DFT results

Calculations on a Cl atom (in Cl3H2NW; bonded to W; one of 3 alike) of the adsorbed product of the step O-WCl4* + NH3 → O-WCl3(NH2)* + HCl (earlier: WCl5 binds at O-H and loses Cl as HCl) on α-cristobalite SiO2(101) with 4.9 single silanols per nm² (coverage 0.61 per nm²) with r²SCAN ΔSCF on r²SCAN+rVV10 geometries (remark: not checked against measurements; the product may have lower forms) yield a Cl 2p3/2 binding energy shift relative to Cl bonded to H in gas-phase HCl of -3.03 eV, a Cl 2p3/2 binding-energy shift excluding final-state relaxation, relative to Cl bound to H in gaseous HCl of -0.61 eV and a final-state relaxation contribution to the Cl 2p3/2 chemical shift from chlorine bonded to hydrogen in the free HCl molecule of -2.42 eV.